Simulation summary

## amorphous In-Ga-Zn oxide (In:Ga:Zn = 3:2:1), O atom (bonded to 1 In, 1 Ga and 2 Zn; to 2 Ga and 1 Zn without the defect; 3.62 Å from the defect) at interstitial H (charge -1; as a hydroxyl; nearest metals Ga at 2.3 Å, In at 2.5 Å, Ga at 2.5 Å, In at 2.6 Å and In at 2.9 Å)
HSE06 on r²SCAN geometries results
remark: such values missed their lab check; a learned potential made the glass; metals trap two of the electrons, and in HSE06 such forms are almost never as stable as charge +1; includes a lasting rearrangement of the glass
¹⁷O quadrupole coupling constant (C_Q): 3.16 MHz

## non-crystalline In-Ga oxide of metal composition In:Ga = 2:1, O atom (bonded to 1 In and 2 Ga; 2.53 Å from the defect) at an O vacancy (charge +2; the missing O was bonded to 3 In and 1 Ga; nearest metals Ga at 1.8 Å, In at 2.1 Å, In at 2.1 Å, In at 2.6 Å and Ga at 3.8 Å)
r²SCAN results
remark: such values missed their lab check; a learned potential made the glass; includes a lasting rearrangement of the glass
¹⁷O quadrupole coupling constant (C_Q): 3.80 MHz
η (EFG): 0.46

## non-crystalline Ga-Zn oxide of metal composition Ga:Zn = 1:1, O atom (bonded to 2 Ga and 1 Zn; 3.36 Å from the defect) at interstitial H (charge -1; as a hydroxyl; nearest metals Ga at 2.4 Å, Ga at 2.6 Å, Zn at 2.7 Å, Ga at 2.8 Å and Ga at 2.8 Å)
HSE06 on r²SCAN geometries results
remark: such values missed their lab check; a learned potential made the glass; metals trap two of the electrons
¹⁷O quadrupole coupling constant (C_Q): 5.17 MHz

## non-crystalline In-Ga oxide of metal composition In:Ga = 1:1, O atom (bonded to 3 In and 1 Ga; 2.98 Å from the defect) at interstitial H (charge -1; as H on metal; nearest metals Ga at 1.7 Å, In at 1.8 Å, Ga at 2.7 Å, In at 3.1 Å and Ga at 3.3 Å)
HSE06 on r²SCAN geometries results
remark: such values missed their lab check; a learned potential made the glass; usually not the lowest form at this charge; includes a lasting rearrangement of the glass
¹⁷O quadrupole coupling constant (C_Q): 2.02 MHz

## non-crystalline In-Ga oxide of metal composition In:Ga = 1:2, O atom (bonded to 1 In and 2 Ga; 2.54 Å from the defect) at an O vacancy holding two H (charge 0; as two H on metals; the missing O was bonded to 2 In and 1 Ga; nearest metals Ga at 1.9 Å, Ga at 2.7 Å, In at 2.9 Å, Ga at 3.2 Å and In at 3.3 Å)
r²SCAN results
remark: such values missed their lab check; a learned potential made the glass
¹⁷O quadrupole coupling constant (C_Q): 6.33 MHz
η (EFG): 0.16

## amorphous In-Zn oxide (In:Zn = 2:1), O atom (bonded to 3 In; to 3 In and 1 Zn without the defect; 2.55 Å from the defect) at an O vacancy (charge 0; the missing O was bonded to 4 In; nearest metals In at 2.0 Å, In at 2.0 Å, In at 2.5 Å, In at 2.6 Å and In at 3.3 Å)
LAK on r²SCAN geometries results
remark: such values missed their lab check; a learned potential made the glass; it may ionize in a larger cell; includes a lasting rearrangement of the glass
¹⁷O quadrupole coupling constant (C_Q): 4.19 MHz

## non-crystalline In-Ga oxide of metal composition In:Ga = 1:5, O atom (bonded to 1 In and 3 Ga; 3.17 Å from the defect) at interstitial H (charge +1; as a hydroxyl; nearest metals Ga at 2.5 Å, In at 2.6 Å, Ga at 2.6 Å, In at 2.6 Å and Ga at 2.7 Å)
r²SCAN results
remark: such values missed their lab check; a learned potential made the glass; the sign means little, as η is near 1
¹⁷O quadrupole coupling constant (C_Q): 4.22 MHz
η (EFG): 1

## non-crystalline Ga-Zn oxide of metal composition Ga:Zn = 2:1, O atom (bonded to 2 Ga and 1 Zn; 2.79 Å from the defect) at interstitial H (charge +1; as a hydroxyl; nearest metals Ga at 2.3 Å, Zn at 2.4 Å, Ga at 2.5 Å, Ga at 2.5 Å and Zn at 2.6 Å)
LAK on r²SCAN geometries results
remark: such values missed their lab check; a learned potential made the glass
¹⁷O quadrupole coupling constant (C_Q): 4.56 MHz

## non-crystalline Ga-Zn oxide of metal composition Ga:Zn = 5:1, O atom (bonded to 3 Ga at 1.86 to 1.92 Å) (the lower in coupling of 2 such), quenched sample no. 3, free of defects
r²SCAN results
remark: such values missed their lab check; a learned potential made the glass
¹⁷O quadrupole coupling constant (C_Q): 4.15 MHz
η (EFG): 0.42

## amorphous In-Ga-Zn oxide (In:Ga:Zn = 2:3:1), O atom (bonded to 1 In and 2 Zn; 3.05 Å from the defect) at an O vacancy holding one H (charge +1; as H on metal; the missing O was bonded to 1 In, 1 Ga and 2 Zn; nearest metals Zn at 1.9 Å, Zn at 2.0 Å, Ga at 2.1 Å, In at 2.4 Å and In at 3.3 Å)
LAK on r²SCAN geometries results
remark: such values missed their lab check; a learned potential made the glass
¹⁷O quadrupole coupling constant (C_Q): 4.21 MHz

## a-InGaZnO (In:Ga:Zn = 1:4:1), O atom (bonded to 2 Ga and 1 Zn; 3.98 Å from the defect) at an O vacancy (charge 0; the missing O was bonded to 1 In and 2 Ga; nearest metals Ga at 1.3 Å, In at 1.9 Å, Ga at 2.0 Å, Zn at 3.3 Å and Ga at 3.4 Å)
r²SCAN results
remark: such values missed their lab check; a learned potential made the glass
¹⁷O quadrupole coupling constant (C_Q): 5.60 MHz
η (EFG): 0.73

## amorphous In-Ga-Zn oxide (In:Ga:Zn = 1:3:6), O atom (bonded to 2 Ga and 1 Zn; 3.90 Å from the defect) at interstitial H (charge -1; as H on metal; nearest metals In at 1.8 Å, Zn at 1.9 Å, Zn at 2.5 Å, Zn at 3.0 Å and Zn at 3.0 Å)
LAK on r²SCAN geometries results
remark: such values missed their lab check; a learned potential made the glass; usually not the lowest form at this charge
¹⁷O quadrupole coupling constant (C_Q): 4.45 MHz

## non-crystalline In-Zn oxide of metal composition In:Zn = 5:1, O atom (bonded to 4 In; 3.04 Å from the defect) at an O vacancy (charge +2; the missing O was bonded to 3 In; nearest metals In at 2.2 Å, In at 2.4 Å, In at 2.7 Å, Zn at 2.9 Å and In at 3.4 Å)
r²SCAN results
remark: such values missed their lab check; a learned potential made the glass
¹⁷O quadrupole coupling constant (C_Q): -1.88 MHz
η (EFG): 0.63

## non-crystalline In-Zn oxide of metal composition In:Zn = 1:2, O atom (bonded to 1 In and 3 Zn; 2.67 Å from the defect) at an O vacancy (charge 0; the missing O was bonded to 2 In and 2 Zn; nearest metals Zn at 1.7 Å, In at 2.1 Å, In at 2.1 Å, Zn at 2.7 Å and Zn at 3.3 Å)
HSE06 on r²SCAN geometries results
remark: such values missed their lab check; a learned potential made the glass; it may ionize in a larger cell
¹⁷O quadrupole coupling constant (C_Q): -2.07 MHz

## InGaZnO4 in the amorphous phase, O atom (bonded to 4 Zn; 2.61 Å from the defect) at an O vacancy with one H 2.3 Å away (charge +1; as H on metal; the missing O was bonded to 1 In, 1 Ga and 2 Zn; the metals nearest to the vacant site are Ga at 2.0 Å, Zn at 2.2 Å, Zn at 2.4 Å, In at 3.0 Å and Ga at 3.1 Å)
r²SCAN results
remark: such values missed their lab check; a learned potential made the glass; the sign means little, as η is near 1
¹⁷O quadrupole coupling constant (C_Q): 1.60 MHz
η (EFG): 0.90

## a-InGaZnO (In:Ga:Zn = 1:1:4), O atom (bonded to 2 In and 2 Zn; 2.74 Å from the defect) at interstitial H (charge -1; as H on metal; nearest metals In at 1.8 Å, In at 2.1 Å, Zn at 2.2 Å, Zn at 2.4 Å and Zn at 3.2 Å)
r²SCAN results
remark: such values missed their lab check; a learned potential made the glass; usually not the lowest form at this charge; the sign means little, as η is near 1
¹⁷O quadrupole coupling constant (C_Q): -1.38 MHz
η (EFG): 1

## non-crystalline In-Zn oxide of metal composition In:Zn = 1:1, O atom (bonded to 2 In and 2 Zn at 1.94 to 2.16 Å), quenched sample no. 5, free of defects
HSE06 on r²SCAN geometries results
remark: such values missed their lab check; a learned potential made the glass
¹⁷O quadrupole coupling constant (C_Q): -2.65 MHz

## non-crystalline Ga-Zn oxide of metal composition Ga:Zn = 1:5, O atom (bonded to 1 Ga and 2 Zn at 1.82 to 1.89 Å), quenched sample no. 6, free of defects
r²SCAN results
remark: such values missed their lab check; a learned potential made the glass
¹⁷O quadrupole coupling constant (C_Q): 3.40 MHz
η (EFG): 0.61

## a-InGaZnO (In:Ga:Zn = 2:1:3), O atom (neighbours Zn at 1.94 Å (which has 4 O), Ga at 1.96 Å (5 O), Zn at 2.03 Å (4 O), Zn at 2.06 Å (5 O); 3.04 Å from the defect) at an O vacancy holding one H (charge +1; as H on metal; the missing O was bonded to 1 In and 2 Zn; nearest metals Zn at 1.8 Å, In at 2.0 Å, Zn at 2.6 Å, Zn at 3.4 Å and Zn at 3.4 Å)
r²SCAN results
remark: such values missed their lab check; a learned potential made the glass
¹⁷O quadrupole coupling constant (C_Q): -2.68 MHz
η (EFG): 0.56

## a-InGaZnO (In:Ga:Zn = 1:2:1), O atom (bonded to 2 Ga; to 2 Ga and 1 Zn without the defect; 2.73 Å from the defect) at an O vacancy (charge +2; the missing O was bonded to 1 In, 1 Ga and 1 Zn; nearest metals In at 2.1 Å, Zn at 2.3 Å, Ga at 2.6 Å, Ga at 3.7 Å and Ga at 3.9 Å)
LAK on r²SCAN geometries results
remark: such values missed their lab check; a learned potential made the glass
¹⁷O quadrupole coupling constant (C_Q): -6.38 MHz